Calculated properties

CsPd2Hg (space group R-3m)
functional: r²SCAN
real permittivity ε′ at 633 nm: -0.73
ε_2 at 633 nm: 7.3

CsHg2 (space group Imma)
functional: r²SCAN
real permittivity ε′ at 633 nm: 3.5
ε_2 at 633 nm: 3.4